Computed values

the Σ3 (111) symmetric tilt grain boundary about [11̄0] in CsCl-type RuAl (pulled along its normal at 0 K with the lateral lattice held, 28-site bicrystal 4.2 Å across at its narrowest with boundaries 12 Å apart) was studied in r2SCAN meta-GGA (remark: not checked against measurements; the perfect crystal has a lower magnetic state at its highest stress), where its Δσ_ideal/σ_ideal,bulk with the bulk reference loaded the same way in its primitive cell equals -14.1 %. the Σ99 (771)[1-10] symmetric tilt grain boundary in fcc Cu (pulled along its normal at 0 K with the lateral lattice held, 66-site bicrystal 2.5 Å across at its narrowest with boundaries 12 Å apart) was studied in r2SCAN meta-GGA (remark: not checked against measurements; a lower structure of the boundary exists; the boundary gave way in part first, so it may depend much on the loading steps; too small to tell from the scatter between runs), where its Δσ_ideal/σ_ideal,bulk with the bulk reference loaded the same way in its primitive cell equals -2.9 %.